gallium arsenide, O_As-Se_As pair, charge +1, spin 1/2, about Cs symmetry; HSE06 hybrid DFT (remark: this charge is never the stable one); total spin-up minus spin-down population of the As atoms: 0.29 electrons; total spin-up minus spin-down population of the Ga atoms: 0.57 electrons; total spin-up minus spin-down population of the O atoms: 0.08 electrons; total spin-up minus spin-down population of the Se atoms: 0.05 electrons